First-principles data

initially bare MgO(100), with O replaced by 2 F at 0.7 per nm², recoil ejection of F from the surface, kick along the outward normal to the F atom, which has 2 F-Mg bonds to the surface and is outermost, 1.41 nm² cell at 0 K
functional: r2SCAN
mean length of its F-Mg bonds to the surface (before the kick): 2.04 Å
Bader charge of the kicked F (before the kick): -0.89 e
mean Bader charge of the Mg bonded to it (before the kick): 1.70 e